Formula; Case; Functional; Remark; Result
3C-SiC (F-43m) with Zn on 3.12% of the C sites (1.5×10²¹ cm⁻³); periodic array of neutral dopants, at the undoped r2SCAN lattice, no spin-orbit coupling; HSE06 on r2SCAN geometries; not checked against measurements; "band velocity relative to the undoped band's, corrected for the dopant array's band folding, valence band, at the level one hole per dopant would reach 0.92; retained unfolding weight (valence band, at the level for 1 hole per dopant) 72 %; percentage of valence-band character on Zn at the hole Fermi level for one hole per dopant 0.8 %; fraction of undoped valence-band states on the atom that the dopant replaces, at EF for one hole per dopant 2.3 %"
wurtzite-phase CdS (P6_3mc) with an I concentration of 2.8×10²⁰ cm⁻³ (1.39% of the S sites); periodic array of neutral dopants, at the undoped r2SCAN+rVV10 lattice, no spin-orbit coupling; LAK on r2SCAN geometries; not checked against measurements; "folding-corrected band slope dE/dk at the Fermi surface relative to the undoped band's 1; spectral weight retained by the unfolded band at EF 99 %; iodine admixture in the band at the Fermi energy 0.6 %; wavefunction weight of the undoped band on the replaced atom at kF 0.7 %"
Si3Ge (P-4m2) with a substitutional As concentration of 3.8×10²⁰/cm³ (1.04% of Si lattice sites); ordered alloy, periodic array of neutral dopants, site beside 2 Si and 2 Ge, at the undoped r2SCAN lattice, site symmetry mm2, no spin-orbit coupling; DFT-r2SCAN; "not checked against measurements; another form is close in energy, and other methods may prefer it"; "folding-corrected band slope dE/dk at the Fermi surface relative to the undoped band's 0.98; spectral weight retained by the unfolded band at EF 94 %; arsenic admixture in the band at the Fermi energy 2.8 %; wavefunction weight of the undoped band on the replaced atom at kF 0.7 %"
GaAs (F-43m) with Sn replacing 1.56% of the As atoms (3.4×10²⁰ cm⁻³); periodic array of neutral dopants, at the undoped r2SCAN lattice, no spin-orbit coupling; TASK on r2SCAN geometries; "not checked against measurements; its carriers are neither clearly free nor bound"; "band velocity relative to the undoped band's, corrected for the dopant array's band folding, valence band, at the level one hole per dopant would reach 0.85; retained unfolding weight (valence band, at the level for 1 hole per dopant) 59 %; percentage of valence-band character on Sn at the hole Fermi level for one hole per dopant 14 %; fraction of undoped valence-band states on the atom that the dopant replaces, at EF for one hole per dopant 1.2 %"
MgZnO2 (Pmc2₁) with 6.25% Ge substitution for Zn (1.3×10²¹ cm⁻³); ordered alloy, periodic array of neutral dopants, at the undoped r2SCAN lattice, site symmetry m, no spin-orbit coupling; HSE06 on r2SCAN geometries; "not checked against measurements; another form is close in energy, and other methods may prefer it"; "conduction band velocity normalized to the undoped band's at the level one electron per dopant would reach (corrected for the dopant array's band folding) 0.92; spectral weight retained by the unfolded CB at the energy that one electron per dopant would fill it to 79 %; Ge character of the CB (at EF for 1 e⁻ per dopant) 3.7 %; contribution of the replaced host atom to the conduction band before doping, at the Fermi level for one electron per dopant 1.9 %"
crystalline BAs (F-43m) containing 3.12 C_As impurities per hundred As sites (1.1×10²¹ cm⁻³); periodic array of neutral dopants, at the undoped r2SCAN lattice, no spin-orbit coupling; LAK on r2SCAN geometries; not checked against measurements; "folding-corrected band slope dE/dk at the Fermi surface relative to the undoped band's 0.98; spectral weight retained by the unfolded band at EF 97 %; carbon admixture in the band at the Fermi energy 1.7 %; wavefunction weight of the undoped band on the replaced atom at kF 1.7 %"
2H-MoSe2 (P63/mmc) with Te on 2.08% of the Se sites (6.7×10²⁰ cm⁻³); bulk layered crystal, periodic array of neutral dopants, at the undoped r2SCAN+rVV10 lattice, no spin-orbit coupling; TASK on r2SCAN+rVV10 geometries; not checked against measurements; "conduction band velocity normalized to the undoped band's at the level one electron per dopant would reach (corrected for the dopant array's band folding) 1.03; spectral weight retained by the unfolded CB at the energy that one electron per dopant would fill it to 95 %; Te character of the CB (at EF for 1 e⁻ per dopant) 0.9 %; contribution of the replaced host atom to the conduction band before doping, at the Fermi level for one electron per dopant 0.5 %"
germanium-doped cubic BN (space group F-43m), 6.25% B-site substitution, 5.3×10²¹ cm⁻³; periodic array of neutral dopants, at the undoped r2SCAN lattice, no spin-orbit coupling; HSE06 on r2SCAN geometries; not checked against measurements; "folding-corrected band slope dE/dk at the Fermi surface relative to the undoped band's 1.04; spectral weight retained by the unfolded band at EF 94 %; germanium admixture in the band at the Fermi energy 14 %; wavefunction weight of the undoped band on the replaced atom at kF 4.0 %"
O-doped 2H-MoTe2 (P63/mmc, 6.25% of Te sites substituted, 1.6×10²¹ cm⁻³); bulk layered crystal, periodic array of neutral dopants, at the undoped r2SCAN+rVV10 lattice, no spin-orbit coupling; TASK on r2SCAN+rVV10 geometries; not checked against measurements; "conduction band velocity normalized to the undoped band's at the level one electron per dopant would reach (corrected for the dopant array's band folding) 0.48; spectral weight retained by the unfolded CB at the energy that one electron per dopant would fill it to 66 %; O character of the CB (at EF for 1 e⁻ per dopant) 1.6 %; contribution of the replaced host atom to the conduction band before doping, at the Fermi level for one electron per dopant 1.0 %"
AlSb (F-43m) with Ge replacing 3.12% of the Al atoms (5.4×10²⁰ cm⁻³); periodic array of neutral dopants, at the undoped r2SCAN+rVV10 lattice, no spin-orbit coupling; TASK on r2SCAN geometries; not checked against measurements; "conduction band velocity normalized to the undoped band's at the level one electron per dopant would reach (corrected for the dopant array's band folding) 0.97; spectral weight retained by the unfolded CB at the energy that one electron per dopant would fill it to 83 %; Ge character of the CB (at EF for 1 e⁻ per dopant) 4.1 %; contribution of the replaced host atom to the conduction band before doping, at the Fermi level for one electron per dopant 1.3 %"
3C-SiC (F-43m) with Pb on 3.12% of the C sites (1.5×10²¹ cm⁻³); periodic array of neutral dopants, at the undoped r2SCAN lattice, no spin-orbit coupling; DFT-r2SCAN; not checked against measurements; "conduction band velocity normalized to the undoped band's at the level one electron per dopant would reach (corrected for the dopant array's band folding) 1.02; spectral weight retained by the unfolded CB at the energy that one electron per dopant would fill it to 78 %; Pb character of the CB (at EF for 1 e⁻ per dopant) 5.6 %; contribution of the replaced host atom to the conduction band before doping, at the Fermi level for one electron per dopant 0.9 %"
ZnO (P63mc) with Lu on 1.39% of the Zn sites (5.9×10²⁰ cm⁻³); periodic array of neutral dopants, at the undoped r2SCAN lattice, no spin-orbit coupling; DFT-r2SCAN; not checked against measurements; "folding-corrected band slope dE/dk at the Fermi surface relative to the undoped band's 1; spectral weight retained by the unfolded band at EF 99 %; lutetium admixture in the band at the Fermi energy 0.8 %; wavefunction weight of the undoped band on the replaced atom at kF 0.6 %"
carbon-doped cubic BN (space group F-43m), 6.25% N-site substitution, 5.3×10²¹ cm⁻³; periodic array of neutral dopants, at the undoped r2SCAN lattice, no spin-orbit coupling; LAK on r2SCAN geometries; "not checked against measurements; the mass is rough, as the band is strongly mixed"; folding-corrected band slope dE/dk at the Fermi surface relative to the undoped band's 0.96
substitutionally In-doped Zn2SnO4 (P4122) (12.5% of Zn sites, 3.1×10²¹ cm⁻³); periodic array of neutral dopants, site beside 4 O, at the undoped r2SCAN lattice, site symmetry 2, no spin-orbit coupling; HSE06 on r2SCAN geometries; "not checked against measurements; another form is close in energy, and other methods may prefer it"; "folding-corrected band slope dE/dk at the Fermi surface relative to the undoped band's 1.06; spectral weight retained by the unfolded band at EF 91 %; indium admixture in the band at the Fermi energy 15 %; wavefunction weight of the undoped band on the replaced atom at kF 3.3 %"
4H-SiC (P63mc) doped with lead to 1.3×10²¹ cm⁻³ (2.78% of the silicon sites); periodic array of neutral dopants, site beside 4 C (hexagonal), at the undoped r2SCAN lattice, site symmetry 3m, no spin-orbit coupling; TASK on r2SCAN geometries; "not checked against measurements; another form is close in energy, and other methods may prefer it"; "conduction band velocity normalized to the undoped band's at the level one electron per dopant would reach (corrected for the dopant array's band folding) 0.98; spectral weight retained by the unfolded CB at the energy that one electron per dopant would fill it to 92 %; Pb character of the CB (at EF for 1 e⁻ per dopant) 2.1 %; contribution of the replaced host atom to the conduction band before doping, at the Fermi level for one electron per dopant 1.9 %"
InSb (F-43m) with Tl replacing 3.12% of the In atoms (4.5×10²⁰ cm⁻³); periodic array of neutral dopants, at the undoped r2SCAN+rVV10 lattice, no spin-orbit coupling; LAK on r2SCAN geometries; not checked against measurements; "conduction band velocity normalized to the undoped band's at the level one electron per dopant would reach (corrected for the dopant array's band folding) 0.99; spectral weight retained by the unfolded CB at the energy that one electron per dopant would fill it to 97 %; Tl character of the CB (at EF for 1 e⁻ per dopant) 6.0 %; contribution of the replaced host atom to the conduction band before doping, at the Fermi level for one electron per dopant 1.6 %"
α-Ga2O3 (R-3c) with Ti on 3.12% of the Ga sites (1.3×10²¹ cm⁻³); periodic array of neutral dopants, at the undoped r2SCAN lattice, site symmetry 1, no spin-orbit coupling; HSE06 on r2SCAN geometries; "not checked against measurements; another form is close in energy, and other methods may prefer it"; "conduction band velocity normalized to the undoped band's at the level one electron per dopant would reach (corrected for the dopant array's band folding) 0.98; spectral weight retained by the unfolded CB at the energy that one electron per dopant would fill it to 96 %; Ti character of the CB (at EF for 1 e⁻ per dopant) 1.3 %; contribution of the replaced host atom to the conduction band before doping, at the Fermi level for one electron per dopant 1.6 %"
crystalline BP (F-43m) containing 6.25 Si_B impurities per hundred B sites (2.7×10²¹ cm⁻³); periodic array of neutral dopants, at the undoped r2SCAN lattice, no spin-orbit coupling; TASK on r2SCAN geometries; not checked against measurements; "folding-corrected band slope dE/dk at the Fermi surface relative to the undoped band's 0.99; spectral weight retained by the unfolded band at EF 98 %; silicon admixture in the band at the Fermi energy 5.4 %; wavefunction weight of the undoped band on the replaced atom at kF 2.3 %"
Si3Ge (P-4m2) with Pb on 2.08% of the Si sites (7.5×10²⁰ cm⁻³); ordered alloy, periodic array of neutral dopants, site beside 2 Si and 2 Ge, at the undoped r2SCAN lattice, site symmetry mm2, no spin-orbit coupling; TASK on r2SCAN geometries; "not checked against measurements; another form is close in energy, and other methods may prefer it"; "conduction band velocity normalized to the undoped band's at the level one electron per dopant would reach (corrected for the dopant array's band folding) 1; spectral weight retained by the unfolded CB at the energy that one electron per dopant would fill it to 97 %; Pb character of the CB (at EF for 1 e⁻ per dopant) 2.7 %; contribution of the replaced host atom to the conduction band before doping, at the Fermi level for one electron per dopant 1.5 %"
silicon (space group Fd-3m) substitutionally doped with beryllium to 7.7×10²⁰ atoms/cm³ (1.56 atomic percent); periodic array of neutral dopants, at the undoped r2SCAN lattice, no spin-orbit coupling; TASK on r2SCAN geometries; not checked against measurements; "folding-corrected band slope dE/dk at the Fermi surface relative to the undoped band's 0.96; spectral weight retained by the unfolded band at EF 72 %; beryllium admixture in the band at the Fermi energy 7.4 %; wavefunction weight of the undoped band on the replaced atom at kF 1.6 %"
Pb-doped 3C-SiC (F-43m) with 3.12% of the Si sites substituted (1.5×10²¹ cm⁻³); periodic array of neutral dopants, at the undoped r2SCAN lattice, no spin-orbit coupling; TASK on r2SCAN geometries; not checked against measurements; "conduction band velocity normalized to the undoped band's at the level one electron per dopant would reach (corrected for the dopant array's band folding) 0.98; spectral weight retained by the unfolded CB at the energy that one electron per dopant would fill it to 93 %; Pb character of the CB (at EF for 1 e⁻ per dopant) 2.3 %; contribution of the replaced host atom to the conduction band before doping, at the Fermi level for one electron per dopant 2.3 %"
HfS2 (P-3m1) with Cl replacing 2.08% of the S atoms, i.e. 6.2×10²⁰ Cl atoms per cm³; bulk layered crystal, periodic array of neutral dopants, at the undoped r2SCAN+rVV10 lattice, no spin-orbit coupling; HSE06 on r2SCAN+rVV10 geometries; not checked against measurements; "folding-corrected band slope dE/dk at the Fermi surface relative to the undoped band's 0.98; spectral weight retained by the unfolded band at EF 85 %; chlorine admixture in the band at the Fermi energy 0.3 %; wavefunction weight of the undoped band on the replaced atom at kF 0.4 %"
anatase TiO2:Zr (I41/amd) with Zr_Ti on 3.12% of Ti sites, 9.1×10²⁰ cm⁻³; periodic array of neutral dopants, at the undoped r2SCAN lattice, no spin-orbit coupling; DFT-r2SCAN; not checked against measurements; "conduction band velocity normalized to the undoped band's at the level one electron per dopant would reach (corrected for the dopant array's band folding) 1; spectral weight retained by the unfolded CB at the energy that one electron per dopant would fill it to 96 %; Zr character of the CB (at EF for 1 e⁻ per dopant) 0.5 %; contribution of the replaced host atom to the conduction band before doping, at the Fermi level for one electron per dopant 3.0 %"
Si3Ge (P-4m2) with a substitutional Ga concentration of 1.9×10²⁰/cm³ (0.521% of Si lattice sites); ordered alloy, periodic array of neutral dopants, site beside 2 Si and 2 Ge, at the undoped r2SCAN lattice, site symmetry mm2, no spin-orbit coupling; TASK on r2SCAN geometries; "not checked against measurements; another form is close in energy, and other methods may prefer it"; "folding-corrected band slope dE/dk at the Fermi surface relative to the undoped band's 0.98; spectral weight retained by the unfolded band at EF 81 %; gallium admixture in the band at the Fermi energy 2.7 %; wavefunction weight of the undoped band on the replaced atom at kF 0.3 %"
In2O3 (cubic, Ia-3) with a substitutional Tl content of 4.8×10²⁰/cm³ (1.56% of In lattice sites); periodic array of neutral dopants, site beside 6 O, at the undoped r2SCAN lattice, site symmetry 2, no spin-orbit coupling; TASK on r2SCAN geometries; "not checked against measurements; another form is close in energy, and other methods may prefer it"; "conduction band velocity normalized to the undoped band's at the level one electron per dopant would reach (corrected for the dopant array's band folding) 0.95; spectral weight retained by the unfolded CB at the energy that one electron per dopant would fill it to 90 %; Tl character of the CB (at EF for 1 e⁻ per dopant) 7.9 %; contribution of the replaced host atom to the conduction band before doping, at the Fermi level for one electron per dopant 0.9 %"
chlorine-doped cubic ZnS (space group F-43m), 6.25% S-site substitution, 1.6×10²¹ cm⁻³; periodic array of neutral dopants, at the undoped r2SCAN lattice, no spin-orbit coupling; LAK on r2SCAN geometries; "not checked against measurements; the mass is rough, as the band is strongly mixed"; folding-corrected band slope dE/dk at the Fermi surface relative to the undoped band's 1.02
2H-stacked MoTe2 (P63/mmc) in which germanium substitutes for 2.08% of the tellurium atoms (impurity density 5.4×10²⁰ cm⁻³); bulk layered crystal, periodic array of neutral dopants, at the undoped r2SCAN+rVV10 lattice, no spin-orbit coupling; r2SCAN on r2SCAN+rVV10 geometries; not checked against measurements; "band velocity relative to the undoped band's, corrected for the dopant array's band folding, valence band, at the level one hole per dopant would reach 0.73; retained unfolding weight (valence band, at the level for 1 hole per dopant) 75 %; percentage of valence-band character on Ge at the hole Fermi level for one hole per dopant 0.7 %; fraction of undoped valence-band states on the atom that the dopant replaces, at EF for one hole per dopant 0.6 %"
2H-stacked WS2 (P63/mmc) in which selenium substitutes for 1% of the sulfur atoms (impurity density 3.7×10²⁰ cm⁻³); bulk layered crystal, periodic array of neutral dopants, at the undoped r2SCAN+rVV10 lattice, no spin-orbit coupling; LAK on r2SCAN+rVV10 geometries; not checked against measurements; "conduction band velocity normalized to the undoped band's at the level one electron per dopant would reach (corrected for the dopant array's band folding) 1.01; spectral weight retained by the unfolded CB at the energy that one electron per dopant would fill it to 100 %; Se character of the CB (at EF for 1 e⁻ per dopant) 0.4 %; contribution of the replaced host atom to the conduction band before doping, at the Fermi level for one electron per dopant 0.3 %"
Br-substituted InGaZnO4 (R3m, 6.25% of the O sublattice, 3.1×10²¹ cm⁻³); crystal with Ga and Zn in separate layers, periodic array of neutral dopants, site beside 1 Ga and 3 Zn, at the undoped r2SCAN lattice, site symmetry 3m, no spin-orbit coupling; HSE06 on r2SCAN geometries; "not checked against measurements; the structure may be peculiar to so small a cell; the mass is rough, as the band is strongly mixed"; folding-corrected band slope dE/dk at the Fermi surface relative to the undoped band's 0.99
wurtzite-phase CdS (P6_3mc) with an Al concentration of 5.5×10²⁰ cm⁻³ (2.78% of the Cd sites); periodic array of neutral dopants, at the undoped r2SCAN+rVV10 lattice, no spin-orbit coupling; LAK on r2SCAN geometries; not checked against measurements; "folding-corrected band slope dE/dk at the Fermi surface relative to the undoped band's 0.99; spectral weight retained by the unfolded band at EF 98 %; aluminum admixture in the band at the Fermi energy 1.0 %; wavefunction weight of the undoped band on the replaced atom at kF 1.3 %"
β-Ga2O3 (C2/m) with Ta on 2.5% of the Ga sites (9.5×10²⁰ cm⁻³); periodic array of neutral dopants, site beside 6 O, at the undoped r2SCAN lattice, site symmetry m, no spin-orbit coupling; TASK on r2SCAN geometries; not checked against measurements; "folding-corrected band slope dE/dk at the Fermi surface relative to the undoped band's 0.95; spectral weight retained by the unfolded band at EF 89 %; tantalum admixture in the band at the Fermi energy 5.7 %; wavefunction weight of the undoped band on the replaced atom at kF 1.3 %"
ZnSe (F-43m) with I on 3.12% of the Se sites (6.9×10²⁰ cm⁻³); periodic array of neutral dopants, at the undoped r2SCAN lattice, no spin-orbit coupling; DFT-r2SCAN; not checked against measurements; "folding-corrected band slope dE/dk at the Fermi surface relative to the undoped band's 0.99; spectral weight retained by the unfolded band at EF 97 %; iodine admixture in the band at the Fermi energy 1.1 %; wavefunction weight of the undoped band on the replaced atom at kF 1.7 %"